Relaxed structures from a DFT study of S on As's site next to interstitial H in GaAs (F-43m)

They can include metastable forms, forms that only their symmetry keeps from distorting, and reference structures, such as a clean host or a free molecule. Many lattices were held, and may come from another functional. Learned potentials proposed many of the starting structures, and made any amorphous part.

A supercell with the defect (107 As, 108 Ga, 1 H and 1 S atoms), relaxed in r2SCAN:
217
Lattice="0 0 -17.0037 17.0042 0 0 0 -17.0043 0" pbc="T T T"
Ga 14.155 -14.155 -16.992
Ga 11.321 -5.684 -17.002
Ga 2.848 -2.849 -16.993
Ga 14.162 -2.842 -16.992
Ga 2.829 -14.174 -16.943
As 7.087 -15.586 -15.585
As 12.747 -15.59 -15.59
As 9.919 -12.752 -15.586
As 15.617 -12.774 -15.586
As 4.255 -12.749 -15.569
As 1.418 -9.917 -15.586
As 7.08 -9.924 -15.584
As 12.762 -9.931 -15.586
As 4.252 -7.085 -15.586
As 9.909 -7.095 -15.584
As 15.585 -7.087 -15.584
As 1.414 -4.257 -15.59
As 12.73 -4.274 -15.589
As 7.073 -4.242 -15.586
As 4.229 -1.386 -15.586
As 9.916 -1.419 -15.584
S 1.466 -15.538 -15.537
As 15.544 -1.458 -15.502
Ga 14.155 -16.993 -14.154
Ga 2.83 -16.943 -14.174
Ga 0.061 -14.174 -14.174
Ga 5.684 -14.165 -14.163
Ga 11.336 -14.173 -14.172
Ga 2.841 -11.32 -14.163
Ga 8.506 -11.335 -14.169
Ga 14.188 -11.35 -14.164
Ga 0 -8.5 -14.169
Ga 5.67 -8.498 -14.169
Ga 11.342 -8.508 -14.17
Ga 2.832 -5.668 -14.172
Ga 8.497 -5.663 -14.17
Ga 14.163 -5.668 -14.173
Ga 0.011 -2.849 -14.155
Ga 5.654 -2.816 -14.165
Ga 11.336 -2.842 -14.172
Ga 8.505 0 -14.168
As 9.92 -15.587 -12.752
As 15.619 -15.587 -12.775
As 12.756 -12.756 -12.755
As 9.921 -9.919 -12.752
As 15.59 -9.919 -12.752
As 1.417 -7.085 -12.752
As 7.085 -7.083 -12.752
As 12.754 -7.088 -12.752
As 9.917 -4.251 -12.752
As 4.249 -4.248 -12.755
As 1.418 -1.386 -12.775
As 7.085 -1.415 -12.752
As 4.256 -15.57 -12.748
As 1.435 -12.749 -12.749
As 7.092 -12.748 -12.748
As 4.256 -9.912 -12.748
As 15.587 -4.258 -12.748
As 12.746 -1.417 -12.748
Ga 2.841 -14.165 -11.32
Ga 8.506 -14.17 -11.334
Ga 14.189 -14.166 -11.35
Ga -0.002 -11.338 -11.338
Ga 5.672 -11.333 -11.332
Ga 11.339 -11.337 -11.336
Ga 2.835 -8.498 -11.334
Ga 8.504 -8.501 -11.335
Ga 14.169 -8.504 -11.335
Ga 5.668 -5.665 -11.336
Ga 11.335 -5.67 -11.338
Ga 17.002 -5.672 -11.333
Ga 2.839 -2.816 -11.35
Ga 8.501 -2.836 -11.335
Ga 14.17 -2.835 -11.337
Ga 0.001 0 -11.33
Ga 5.667 -0.003 -11.337
Ga 11.333 -0.002 -11.332
As 1.418 -15.586 -9.917
As 7.081 -15.585 -9.923
As 12.763 -15.586 -9.93
As 9.921 -12.753 -9.919
As 15.59 -12.752 -9.919
As 4.256 -12.748 -9.912
As 1.42 -9.924 -9.924
As 7.087 -9.917 -9.917
As 12.753 -9.919 -9.919
As 4.252 -7.083 -9.919
As 9.919 -7.085 -9.918
As 15.587 -7.088 -9.919
As 7.085 -4.251 -9.919
As 12.752 -4.252 -9.921
As 1.418 -4.242 -9.93
As 4.252 -1.415 -9.919
As 9.916 -1.417 -9.918
As 15.587 -1.417 -9.919
Ga 0 -14.169 -8.5
Ga 5.671 -14.17 -8.498
Ga 11.342 -14.172 -8.507
Ga 2.835 -11.335 -8.498
Ga 8.504 -11.337 -8.5
Ga 14.169 -11.336 -8.503
Ga 0.001 -8.509 -8.509
Ga 5.669 -8.501 -8.5
Ga 11.337 -8.502 -8.501
Ga 2.834 -5.663 -8.507
Ga 8.504 -5.668 -8.501
Ga 14.17 -5.67 -8.504
Ga 0.002 -2.836 -8.503
Ga 5.669 -2.836 -8.503
Ga 11.335 -2.836 -8.504
Ga 2.836 0 -8.499
Ga 8.496 0 -8.508
Ga 14.169 0.001 -8.502
As 4.252 -15.587 -7.084
As 9.91 -15.585 -7.095
As 15.586 -15.584 -7.087
As 1.418 -12.752 -7.085
As 7.085 -12.753 -7.083
As 12.754 -12.753 -7.087
As 4.252 -9.919 -7.083
As 9.92 -9.919 -7.085
As 15.587 -9.919 -7.088
As 1.419 -7.095 -7.096
As 7.086 -7.085 -7.085
As 12.753 -7.085 -7.085
As 4.252 -4.251 -7.088
As 9.92 -4.252 -7.084
As 15.587 -4.254 -7.089
As 1.42 -1.419 -7.088
As 7.086 -1.417 -7.088
As 12.75 -1.417 -7.089
Ga 2.832 -14.173 -5.668
Ga 8.497 -14.172 -5.662
Ga 14.163 -14.174 -5.667
Ga -0.002 -11.333 -5.672
Ga 5.668 -11.337 -5.665
Ga 11.335 -11.339 -5.669
Ga 2.834 -8.508 -5.662
Ga 8.504 -8.502 -5.668
Ga 14.169 -8.505 -5.669
Ga 0.002 -5.684 -5.683
Ga 5.666 -5.67 -5.669
Ga 11.341 -5.664 -5.664
Ga 2.832 -2.842 -5.668
Ga 8.5 -2.836 -5.669
Ga 14.174 -2.831 -5.672
Ga 5.672 -0.002 -5.671
Ga 11.323 0.002 -5.682
Ga 16.997 -0.009 -5.678
As 1.414 -15.59 -4.257
As 12.733 -15.591 -4.271
As 9.917 -12.753 -4.251
As 15.587 -12.748 -4.258
As 7.085 -9.919 -4.251
As 12.752 -9.922 -4.252
As 4.252 -7.088 -4.25
As 9.92 -7.085 -4.252
As 15.587 -7.089 -4.255
As 1.415 -4.274 -4.274
As 7.083 -4.252 -4.252
As 4.256 -1.417 -4.258
As 9.915 -1.417 -4.254
As 15.588 -1.416 -4.263
As 7.074 -15.586 -4.241
As 4.249 -12.756 -4.248
As 1.418 -9.931 -4.242
As 12.756 -4.248 -4.248
Ga 2.85 -16.993 -2.849
Ga 14.165 -16.994 -2.839
Ga 0.012 -14.155 -2.849
Ga 5.654 -14.166 -2.815
Ga 11.337 -14.174 -2.842
Ga 2.84 -11.35 -2.816
Ga 8.501 -11.336 -2.835
Ga 14.17 -11.338 -2.834
Ga 0.001 -8.503 -2.836
Ga 5.669 -8.504 -2.835
Ga 11.335 -8.505 -2.835
Ga 2.831 -5.668 -2.841
Ga 8.501 -5.67 -2.835
Ga 14.174 -5.673 -2.83
Ga 0.012 -2.842 -2.842
Ga 5.667 -2.835 -2.834
Ga 11.332 -2.831 -2.83
Ga 8.502 0.001 -2.835
As 15.548 -15.501 -1.456
As 1.501 -1.458 -1.46
As 4.229 -15.586 -1.386
As 9.917 -15.584 -1.418
As 1.418 -12.774 -1.387
As 7.085 -12.752 -1.415
As 12.746 -12.748 -1.417
As 4.252 -9.919 -1.415
As 9.916 -9.919 -1.417
As 15.587 -9.919 -1.418
As 1.42 -7.087 -1.419
As 7.085 -7.088 -1.417
As 12.749 -7.089 -1.417
As 4.256 -4.258 -1.417
As 9.915 -4.254 -1.417
As 15.587 -4.262 -1.417
As 7.085 -1.417 -1.417
As 12.742 -1.417 -1.416
H 15.56 -1.446 -1.444
Ga 16.49 -0.515 -0.514
Ga 8.504 -14.169 0
Ga 0 -11.331 0
Ga 5.666 -11.338 -0.002
Ga 11.332 -11.333 -0.002
Ga 2.835 -8.5 0
Ga 8.495 -8.509 0.001
Ga 14.169 -8.503 0.001
Ga 5.671 -5.672 -0.002
Ga 16.996 -5.678 -0.009
Ga 8.501 -2.836 0.002
Ga 5.674 0 0.001
Ga 11.326 -0.009 -0.007
